Calculated properties

chalcopyrite silver aluminum telluride, molybdenum replacing aluminum (Mo_Al), site fraction 1/8
functional: DFT-LDA
theoretical occupied-unoccupied gap: 0.000 eV